[MS-PBEl] In4Ga3As7 [P1, No. 1], neutral V_{As} defect (site 2 of 7), supercell size: 28 atoms, reference: pure elements (remark: doubtful: it includes the strain energy of another functional's geometry): E_f = 2.7 eV
[rev-vdW-DF2] Nb3Ni5Sb5 [C2, No. 5], neutral Nb_{i} defect, supercell size: 26 atoms, reference: pure elements (remark: doubtful: it includes the strain energy of another functional's geometry): E_f = 1.0 eV
[mBEEF] MgAgSe2O6 [C2/m, No. 12], neutral O_{i} defect, supercell size: 30 atoms, reference: pure elements (remark: doubtful: it includes the strain energy of another functional's geometry): E_f = -0.5 eV
[DFT (LDA)] In7P2As4Sb [R3m], neutral Sb-on-As antisite (site 3 of 4), 42-atom cell, from the pure elements (remark: doubtful: it includes the strain energy of another functional's geometry): E_f = 0.2 eV
[DFT-HSE06] ordered Ta0.5Nb0.5Ge2 [C2/m, No. 12], neutral Ta_{Nb} defect, supercell size: 48 atoms, reference: pure elements (remark: doubtful: it includes the strain energy of another functional's geometry): E_f = 0.3 eV
[DFT-r2SCAN] CoPd7 [Fm-3m, No. 225], neutral H_{i} defect, 32-atom supercell, Pd-rich conditions (remark: doubtful): E_f = 0.1 eV
[MS2] GaAl5As3Sb3 [Pm, No. 6], neutral V_{Sb} defect (site 3 of 3), supercell size: 24 atoms, reference: pure elements (remark: doubtful: it includes the strain energy of another functional's geometry): E_f = 3.6 eV
[PET-OMat-S+D3(BJ) (machine-learned potential)] Cd5Zn2S7 [Cm], neutral Cd vacancy (site 3 of 5), 28-atom cell, from the pure elements: E_f = 3.9 eV
[r2SCAN+SOC] TiNb2Pt [P42/mmc, No. 131], neutral Nb_{Ti} defect, supercell size: 32 atoms, reference: pure elements (remark: doubtful: it includes the strain energy of another functional's geometry): E_f = 0.3 eV
[DFT-HSE06] TiAl7 [Fm-3m, No. 225], neutral Ti_{Al} defect (next to 10 Al and 2 Ti), 32-atom supercell, Ti-rich conditions (remark: doubtful: it includes the strain energy of another functional's geometry): E_f = -1.2 eV
[DFT-HSE06] ordered AlAs0.8Sb0.2 [Cm, No. 8], neutral V_{As} defect (site 4 of 4), supercell size: 50 atoms, reference: pure elements (remark: doubtful: it includes the strain energy of another functional's geometry): E_f = 4.5 eV
[DFT-PBEsol] RuNiCuAl3 [P3m1, No. 156], neutral V_{Ru} defect, supercell size: 36 atoms, reference: pure elements: E_f = 1.1 eV
[DFT (LDA)] ZrRhAl5 [P4/mmm, No. 123], neutral Rh_{Zr} defect, supercell size: 28 atoms, reference: pure elements (remark: doubtful: it includes the strain energy of another functional's geometry): E_f = 1.2 eV
[r2SCAN+rVV10] Sr3Cr2O8 [C2, No. 5], neutral V_{Sr} defect (10-fold site), supercell size: 26 atoms, reference: pure elements (remark: doubtful: it includes the strain energy of another functional's geometry): E_f = 5.6 eV
[BEEF-vdW] Ti6C5F [C2/m, No. 12], neutral V_{C} defect (site 2 of 3), supercell size: 36 atoms, reference: pure elements (remark: doubtful: it includes the strain energy of another functional's geometry): E_f = 2.0 eV
[DFT-PBEsol] Ta7Mo [R-3m, No. 166], neutral V_{Ta} defect (next to 3 Mo and 11 Ta), 32-atom supercell, Mo-rich conditions: E_f = 3.9 eV
[DFT-HSE06] PdNi5Se8 [I-4m2, No. 119], neutral Se_{Ni} defect (4-fold site), supercell size: 28 atoms, reference: pure elements (remark: doubtful: it includes the strain energy of another functional's geometry): E_f = 1.9 eV
[MS-B86bl] Fe2CoAl4 [I4/mmm, No. 139], neutral V_{Fe} defect, supercell size: 28 atoms, reference: pure elements (remark: doubtful: it includes the strain energy of another functional's geometry): E_f = 0.7 eV
[optB88-vdW] PtAg7 [Fm-3m], neutral N interstitial, 32-atom cell, Pt-rich (remark: doubtful: it includes the strain energy of another functional's geometry): E_f = 3.0 eV
[DFT-r2SCAN] CsCuAs [C2/m, No. 12], neutral Cu_{As} defect, supercell size: 36 atoms, reference: pure elements: E_f = 2.2 eV
[SOGGA] ZrCu2Sn [P63/mmc, No. 194], neutral Cu_{Sn} defect, supercell size: 32 atoms, reference: pure elements (remark: doubtful: it includes the strain energy of another functional's geometry): E_f = 0.9 eV
[DFT-HSE06] InB3N4 [P3m1, No. 156], neutral V_{B} defect (site 2 of 3), supercell size: 32 atoms, reference: pure elements (remark: doubtful: it includes the strain energy of another functional's geometry): E_f = 7.9 eV
[DFT-PBEsol] ordered Sn0.3125Ge0.625Si0.0625 [P3m1, No. 156], neutral Li_{i} defect, supercell size: 48 atoms, reference: pure elements (remark: doubtful): E_f = -0.2 eV
[r2SCAN+rVV10] CuHgInTe3 [Cm, No. 8], neutral Cu_{i} defect, supercell size: 36 atoms, reference: pure elements (remark: doubtful): E_f = 1.2 eV